1. MgPt6Sb in Fm-3m: r2SCAN EFG Vzz (Pt) 20.5 ×10²¹ V/m², Pt-site field-gradient asymmetry parameter 0.54
2. Pt2Cu3Ga in C2/c: r2SCAN EFG Vzz (Pt) -24.4 ×10²¹ V/m², Pt-site field-gradient asymmetry parameter 0.40
3. FrAu in Cmcm, orthorhombic: r2SCAN EFG Vzz (Au) 18.8 ×10²¹ V/m², Au-site field-gradient asymmetry parameter 0.73, absolute value of the nuclear quadrupole coupling constant of gold 249 MHz, frequency of the uppermost Au NQR line 135 MHz
4. Sr8Ag3Au2 in Cmmm, orthorhombic: r2SCAN EFG Vzz (Au) -2.19 ×10²¹ V/m², Au-site field-gradient asymmetry parameter 0.47, absolute value of the nuclear quadrupole coupling constant of gold 28.9 MHz, frequency of the uppermost Au NQR line 15.0 MHz